Computed values

| crystal | case | functional | remark | result |
|---|---|---|---|---|
| gaseous GeH3Et | name: ethylgermane | ωB97M-V//ωB97X-D3(BJ) | - | C 2p character of the vertically ionized orbital 50 %; H 1s character of the vertically ionized orbital 24 %; Ge 4p character of the vertically ionized orbital 22 %; √⟨r²⟩ of the orbital emptied upon vertical ionization 1.8 Å |
| gaseous SiF4(py) | name: tetrafluoro(pyridine)silicon | ωB97M-V//ωB97X-D3(BJ) | - | C 2p character of the vertically ionized orbital 97 %; √⟨r²⟩ of the orbital emptied upon vertical ionization 1.7 Å |
| gaseous WCp(CO)2 | name: dicarbonyl(cyclopentadienyl)tungsten | ωB97M-V//ωB97X-D3(BJ) | a ground state's spin is unsure | C 2p character of the vertically ionized orbital 45 %; W 5d character of the vertically ionized orbital 31 %; O 2p character of the vertically ionized orbital 17 %; fraction of the vertically ionized orbital outside the occupied free-atom shells 6 %; √⟨r²⟩ of the orbital emptied upon vertical ionization 2.1 Å |
| gaseous InHEt2 | name: diethylhydridoindium | ωB97M-V//ωB97X-D3(BJ) | - | C 2p character of the vertically ionized orbital 70 %; In 5p character of the vertically ionized orbital 12 %; H 1s character of the vertically ionized orbital 12 %; √⟨r²⟩ of the orbital emptied upon vertical ionization 2.2 Å |
| gaseous 1,4-C6H4F2 | name: 1,4-difluorobenzene | ωB97M-V//ωB97X-D3(BJ) | - | C 2p character of the vertically ionized orbital 81 %; F 2p character of the vertically ionized orbital 16 %; √⟨r²⟩ of the orbital emptied upon vertical ionization 1.9 Å |
| gaseous ZrMe4 | name: tetramethylzirconium | ωB97M-V//ωB97X-D3(BJ) | - | C 2p character of the vertically ionized orbital 66 %; Zr 4d character of the vertically ionized orbital 23 %; H 1s character of the vertically ionized orbital 4 %; √⟨r²⟩ of the orbital emptied upon vertical ionization 2.1 Å |
| gaseous SiH3Ph | name: phenylsilane | ωB97M-V//ωB97X-D3(BJ) | - | C 2p character of the vertically ionized orbital 93 %; H 1s character of the vertically ionized orbital 5 %; √⟨r²⟩ of the orbital emptied upon vertical ionization 2.0 Å |
| gaseous IrCp(CO)(PF3) | name: carbonyl(cyclopentadienyl)(trifluorophosphine)iridium | ωB97M-V//ωB97X-D3(BJ) | - | C 2p character of the vertically ionized orbital 50 %; Ir 5d character of the vertically ionized orbital 28 %; O 2p character of the vertically ionized orbital 7 %; P 3p character of the vertically ionized orbital 7 %; fraction of the vertically ionized orbital outside the occupied free-atom shells 5 %; √⟨r²⟩ of the orbital emptied upon vertical ionization 2.1 Å |
| gaseous AlMe3(NCMe) | name: (acetonitrile)trimethylaluminium | ωB97M-V//ωB97X-D3(BJ) | - | C 2p character of the vertically ionized orbital 78 %; Al 3p character of the vertically ionized orbital 9 %; H 1s character of the vertically ionized orbital 6 %; C 2s character of the vertically ionized orbital 5 %; √⟨r²⟩ of the orbital emptied upon vertical ionization 2.0 Å |
| gaseous Ge(tBu)Cl3 | name: (tert-butyl)trichlorogermane | ωB97M-V//ωB97X-D3(BJ) | - | C 2p character of the vertically ionized orbital 41 %; Cl 3p character of the vertically ionized orbital 32 %; H 1s character of the vertically ionized orbital 14 %; Ge 4p character of the vertically ionized orbital 7 %; √⟨r²⟩ of the orbital emptied upon vertical ionization 2.3 Å |
| gaseous AlCpH2 | name: (cyclopentadienyl)dihydridoaluminium | ωB97M-V//ωB97X-D3(BJ) | - | C 2p character of the vertically ionized orbital 64 %; H 1s character of the vertically ionized orbital 31 %; √⟨r²⟩ of the orbital emptied upon vertical ionization 2.1 Å |
| gaseous LaMeCl2 | name: dichloro(methyl)lanthanum | ωB97M-V//ωB97X-D3(BJ) | - | C 2p character of the vertically ionized orbital 69 %; La 5d character of the vertically ionized orbital 11 %; C 2s character of the vertically ionized orbital 4 %; √⟨r²⟩ of the orbital emptied upon vertical ionization 1.6 Å |
| gaseous GaMe3(OH2) | name: aquatrimethylgallium | ωB97M-V//ωB97X-D3(BJ) | - | C 2p character of the vertically ionized orbital 75 %; Ga 4p character of the vertically ionized orbital 10 %; H 1s character of the vertically ionized orbital 7 %; C 2s character of the vertically ionized orbital 5 %; √⟨r²⟩ of the orbital emptied upon vertical ionization 1.9 Å |
| gaseous CH2tBu | name: neopentyl radical | ωB97M-V//ωB97X-D3(BJ) | - | C 2p character of the vertically ionized orbital 95 %; √⟨r²⟩ of the orbital emptied upon vertical ionization 1.4 Å |
| gaseous c-C5H10 | name: cyclopentane | ωB97M-V//ωB97X-D3(BJ) | - | C 2p character of the vertically ionized orbital 53 %; H 1s character of the vertically ionized orbital 46 %; √⟨r²⟩ of the orbital emptied upon vertical ionization 1.9 Å |
| gaseous SiMe2(OSiMe3)2 | name: octamethyltrisiloxane | ωB97M-V//ωB97X-D3(BJ) | - | C 2p character of the vertically ionized orbital 53 %; O 2p character of the vertically ionized orbital 30 %; H 1s character of the vertically ionized orbital 4 %; C 2s character of the vertically ionized orbital 4 %; Si 3p character of the vertically ionized orbital 4 %; fraction of the vertically ionized orbital outside the occupied free-atom shells 4 % |
| gaseous IrCp(CO)(OH2) | name: aqua(carbonyl)(cyclopentadienyl)iridium | ωB97M-V//ωB97X-D3(BJ) | - | C 2p character of the vertically ionized orbital 48 %; Ir 5d character of the vertically ionized orbital 42 %; O 2p character of the vertically ionized orbital 7 %; √⟨r²⟩ of the orbital emptied upon vertical ionization 2.0 Å |
| gaseous CH2FCHF | name: 1,2-difluoroethyl radical | ωB97M-V//ωB97X-D3(BJ) | - | C 2p character of the vertically ionized orbital 72 %; F 2p character of the vertically ionized orbital 20 %; √⟨r²⟩ of the orbital emptied upon vertical ionization 1.3 Å |
| gaseous GaEtCl2 | name: dichloro(ethyl)gallium | ωB97M-V//ωB97X-D3(BJ) | - | C 2p character of the vertically ionized orbital 44 %; Cl 3p character of the vertically ionized orbital 38 %; H 1s character of the vertically ionized orbital 9 %; √⟨r²⟩ of the orbital emptied upon vertical ionization 2.2 Å |
| gaseous ZnHPh | name: hydrido(phenyl)zinc | ωB97M-V//ωB97X-D3(BJ) | - | C 2p character of the vertically ionized orbital 98 %; √⟨r²⟩ of the orbital emptied upon vertical ionization 1.8 Å |
| gaseous SnMe3Cl | name: chlorotrimethyltin | ωB97M-V//ωB97X-D3(BJ) | - | C 2p character of the vertically ionized orbital 52 %; Cl 3p character of the vertically ionized orbital 30 %; Sn 5p character of the vertically ionized orbital 8 %; H 1s character of the vertically ionized orbital 4 %; √⟨r²⟩ of the orbital emptied upon vertical ionization 2.2 Å |
| gaseous SnCl3(acac) | name: (acetylacetonato)trichlorotin | ωB97M-V//ωB97X-D3(BJ) | - | C 2p character of the vertically ionized orbital 61 %; O 2p character of the vertically ionized orbital 31 %; √⟨r²⟩ of the orbital emptied upon vertical ionization 1.8 Å |
| gaseous 1,3,5-C6H3F3 | name: 1,3,5-trifluorobenzene | ωB97M-V//ωB97X-D3(BJ) | - | C 2p character of the vertically ionized orbital 85 %; F 2p character of the vertically ionized orbital 12 %; √⟨r²⟩ of the orbital emptied upon vertical ionization 1.8 Å |
| gaseous SnCp2 | name: bis(cyclopentadienyl)tin | ωB97M-V//ωB97X-D3(BJ) | - | C 2p character of the vertically ionized orbital 98 %; √⟨r²⟩ of the orbital emptied upon vertical ionization 2.8 Å |